DFT results

With r²SCAN+D3(BJ), we obtain for MoW3S8 (space group No. 44) (at 8 GPa) a longest W bond length in the first coordination shell of 2.383 Å and a volume change of -9.842 %.